First-principles data

[PET-MAD-S 1.6 (machine-learned potential)] Mg2Rh3Ge2 (R-3m): lowest optical phonon at the zone centre (negative if imaginary) = 103.0 cm⁻¹
[MACE-MPA-0 (machine-learned potential)] Ga2SnBi2 (I4/mmm): lowest optical phonon at the zone centre (negative if imaginary) = 28.83 cm⁻¹
[PET-OMat-S (machine-learned potential)] TiTaW2 (Imm2): lowest optical phonon at the zone centre (negative if imaginary) = 117.8 cm⁻¹
[MEAM (force field)] TiNi2 (P6_3/mmc): lowest optical phonon at the zone centre (negative if imaginary) = 98.55 cm⁻¹
[DFT-PBEsol] Ba4BiI5 (Immm): lowest optical phonon at the zone centre (negative if imaginary) = 14.55 cm⁻¹
[rVV10] InAlS3 (Cmc2_1): lowest optical phonon at the zone centre (negative if imaginary) = 41.86 cm⁻¹
[MACE-MPA-0 (machine-learned potential)] Bi3SbTe6 (P2_1/m): lowest optical phonon at the zone centre (negative if imaginary) = 17.77 cm⁻¹
[DFT-PBEsol] Ba2PbF6 (Immm): lowest optical phonon at the zone centre (negative if imaginary) = 39.70 cm⁻¹
[DFT-PBEsol] TaNbWMo (F-43m): lowest optical phonon at the zone centre (negative if imaginary) = 175.1 cm⁻¹
[PET-MAD-S 1.6 (machine-learned potential)] Cd4HgSeTe4 (Cm): lowest optical phonon at the zone centre (negative if imaginary) = 14.10 cm⁻¹
[DFT-PBEsol] BaPtGa (P2_13): lowest optical phonon at the zone centre (negative if imaginary) = 40.52 cm⁻¹
[DFT-PBEsol] PdNiIn3 (P-3m1): lowest optical phonon at the zone centre (negative if imaginary) = 56.34 cm⁻¹
[DFT-PBEsol] MgRh2Al (P4/mmm): lowest optical phonon at the zone centre (negative if imaginary) = 140.9 cm⁻¹
[DFT-PBEsol] Co3AuSn2 (P-3m1): lowest optical phonon at the zone centre (negative if imaginary) = 102.3 cm⁻¹
[SevenNet-0 (machine-learned potential)] ordered InP0.6As0.4 (R-3m): lowest optical phonon at the zone centre (negative if imaginary) = 44.65 cm⁻¹
[DFT-PBEsol] LaAuCu2 (R3m): lowest optical phonon at the zone centre (negative if imaginary) = 79.13 cm⁻¹